Simulation summary

chalcopyrite SnCdP2, P antisite on the Sn site (P_Sn) / r2SCAN+rVV10 with HSE06 band edges (remark: further charges may be stable) / (+/0) charge transition level above the VBM: 1.19 eV / (+/0) charge transition level below the CBM: 0.01 eV
MgS (space group R3m), P on the S site (P_S), 3a position with (x, y, z) = (0, 0, 0.31) / DD-RSH-CAM (remark: further charges may be stable) / (3+/2+) charge transition level above the VBM: 1.26 eV / (3+/2+) charge transition level below the CBM: 4.34 eV / (2+/+) charge transition level above the VBM: 1.64 eV / (2+/+) charge transition level below the CBM: 3.96 eV / (+/0) charge transition level above the VBM: 2.03 eV / (+/0) charge transition level below the CBM: 3.58 eV